First-principles data

InGaZnO4 in the amorphous phase, O atom (bonded to 1 In, 1 Ga and 1 Zn at 1.86 to 2.02 Å), pristine structure from quench run 2 by r²SCAN (remark: such values missed their lab check; a learned potential made the glass) → quadrupole coupling C_Q of ¹⁷O 5.10 MHz, field-gradient asymmetry η 0.63
non-crystalline In–Ga–Zn oxide with [In]:[Ga]:[Zn] = 2:1:1, O atom (bonded to 2 In and 1 Ga at 1.84 to 2.15 Å), pristine structure from quench run 6 by HSE06 on r2SCAN geometries (remark: such values missed their lab check; a learned potential made the glass) → quadrupole coupling C_Q of ¹⁷O 4.29 MHz
amorphous In-Ga oxide (In:Ga = 3:1), O atom (bonded to 3 In at 2.08 to 2.10 Å), defect-free, quenched sample 4 by r2SCAN with semicore states (remark: such values missed their lab check; a learned potential made the glass) → quadrupole coupling C_Q of ¹⁷O 6.15 MHz
non-crystalline In–Ga–Zn oxide with [In]:[Ga]:[Zn] = 3:1:2, O atom (bonded to 2 In, 1 Ga and 1 Zn at 1.88 to 2.27 Å), pristine structure from quench run 2 by LAK on r2SCAN geometries (remark: such values missed their lab check; a learned potential made the glass; the sign means little, as η is near 1) → quadrupole coupling C_Q of ¹⁷O -1.94 MHz
non-crystalline In–Ga–Zn oxide with [In]:[Ga]:[Zn] = 1:4:1, O atom (bonded to 2 Ga and 1 Zn at 1.88 to 1.91 Å), pristine structure from quench run 2 by LAK on r2SCAN geometries (remark: such values missed their lab check; a learned potential made the glass) → quadrupole coupling C_Q of ¹⁷O 5.93 MHz
non-crystalline In–Ga–Zn oxide with [In]:[Ga]:[Zn] = 1:2:1, O atom (bonded to 1 Ga and 2 Zn; to 1 Ga and 3 Zn without the defect; 3.81 Å from the defect) at an O vacancy (charge +2; the missing O was bonded to 3 Ga; nearest metals Ga at 2.0 Å, Ga at 2.1 Å, Ga at 2.2 Å, Zn at 2.7 Å and Zn at 3.1 Å) by HSE06 on r2SCAN geometries (remark: such values missed their lab check; a learned potential made the glass) → quadrupole coupling C_Q of ¹⁷O 3.38 MHz
amorphous In-Zn mixed oxide with a molar In-to-Zn ratio of 1:3, O atom (bonded to 1 In and 3 Zn; to 4 Zn without the defect; 2.77 Å from the defect) at an O vacancy holding one H (charge +1; as H on metal; the missing O was bonded to 1 In and 3 Zn; nearest metals Zn at 1.7 Å, In at 2.1 Å, Zn at 2.2 Å, Zn at 2.5 Å and Zn at 3.1 Å) by LAK on r2SCAN geometries (remark: such values missed their lab check; a learned potential made the glass) → quadrupole coupling C_Q of ¹⁷O 3.94 MHz
amorphous In-Ga-Zn oxide (In:Ga:Zn = 2:2:1), O atom (bonded to 2 In and 2 Ga at 1.82 to 2.59 Å), defect-free, quenched sample 8 by r²SCAN (remark: such values missed their lab check; a learned potential made the glass) → quadrupole coupling C_Q of ¹⁷O 3.41 MHz, field-gradient asymmetry η 0.57
amorphous Ga-Zn mixed oxide with a molar Ga-to-Zn ratio of 1:2, O atom (bonded to 1 Ga and 2 Zn; 2.75 Å from the defect) at an O vacancy (charge 0; the missing O was bonded to 2 Ga and 1 Zn; nearest metals Ga at 1.5 Å, Ga at 1.6 Å, Zn at 2.0 Å, Zn at 2.7 Å and Zn at 3.6 Å) by r²SCAN (remark: such values missed their lab check; a learned potential made the glass) → quadrupole coupling C_Q of ¹⁷O 4.85 MHz, field-gradient asymmetry η 0.70
amorphous In-Ga mixed oxide with a molar In-to-Ga ratio of 1:2, O atom (bonded to 3 Ga at 1.86 to 1.89 Å), pristine structure from quench run 1 by r2SCAN with semicore states (remark: such values missed their lab check; a learned potential made the glass) → quadrupole coupling C_Q of ¹⁷O 3.62 MHz
amorphous In-Ga-Zn oxide (In:Ga:Zn = 1:1:4), O atom (bonded to 2 In and 1 Ga; 3.33 Å from the defect) at interstitial H (charge -1; as a hydroxyl; nearest metals Zn at 2.3 Å, In at 2.6 Å, Ga at 2.7 Å, In at 2.8 Å and Ga at 2.8 Å) by r²SCAN (remark: such values missed their lab check; a learned potential made the glass; it may ionize in a larger cell; metals trap two of the electrons, and in HSE06 such forms are almost never as stable as charge +1) → quadrupole coupling C_Q of ¹⁷O 3.08 MHz, field-gradient asymmetry η 0.56
Ga2O3 in the amorphous phase, O atom (bonded to 3 Ga; 2.83 Å from the defect) at interstitial H (charge +1; as a hydroxyl; nearest metals Ga at 2.4 Å, Ga at 2.5 Å, Ga at 2.5 Å, Ga at 2.7 Å and Ga at 2.8 Å) by r²SCAN (remark: such values missed their lab check; a learned potential made the glass) → quadrupole coupling C_Q of ¹⁷O 5.77 MHz, field-gradient asymmetry η 0.68
amorphous In-Ga-Zn oxide (In:Ga:Zn = 1:3:2), O atom (bonded to 1 In, 1 Ga and 2 Zn; 3.32 Å from the defect) at an O vacancy (charge +2; the missing O was bonded to 1 In, 1 Ga and 1 Zn; nearest metals In at 2.4 Å, Zn at 2.4 Å, Ga at 3.2 Å, Ga at 3.3 Å and In at 3.4 Å) by HSE06 on r2SCAN geometries (remark: such values missed their lab check; a learned potential made the glass; includes a lasting rearrangement of the glass) → quadrupole coupling C_Q of ¹⁷O -2.77 MHz
non-crystalline In–Ga–Zn oxide with [In]:[Ga]:[Zn] = 2:1:3, O atom (bonded to 3 In and 1 Zn; 2.81 Å from the defect) at an O vacancy (charge 0; the missing O was bonded to 2 In and 1 Zn; nearest metals Zn at 1.7 Å, In at 1.9 Å, In at 2.1 Å, In at 3.3 Å and Zn at 3.5 Å) by LAK on r2SCAN geometries (remark: such values missed their lab check; a learned potential made the glass; it may ionize in a larger cell) → quadrupole coupling C_Q of ¹⁷O -0.91 MHz
non-crystalline In–Ga–Zn oxide with [In]:[Ga]:[Zn] = 4:1:1, O atom (bonded to 3 In at 2.04 to 2.10 Å), pristine structure from quench run 3 by r²SCAN (remark: such values missed their lab check; a learned potential made the glass) → quadrupole coupling C_Q of ¹⁷O 4.92 MHz, field-gradient asymmetry η 0.36
amorphous In-Zn mixed oxide with a molar In-to-Zn ratio of 5:1, O atom (bonded to 3 In and 1 Zn; 3.37 Å from the defect) at an O vacancy (charge +2; the missing O was bonded to 4 In; nearest metals In at 2.1 Å, In at 2.2 Å, In at 2.4 Å, In at 2.8 Å and In at 3.6 Å) by r²SCAN (remark: such values missed their lab check; a learned potential made the glass) → quadrupole coupling C_Q of ¹⁷O -2.37 MHz, field-gradient asymmetry η 0.58